First-principles data

orthorhombic ThTe5 [Cmcm] by HSE06 hybrid DFT -> computed band gap 0.00 eV
GdAlF6 [Fm-3m] by HSE06 hybrid DFT -> computed band gap 9.37 eV